MVS run on Zr3In2 in R-3m, rhombohedral, at 2 GPa finished: density of states within about 0.2 eV of the Fermi level = 0.834 states/eV per atom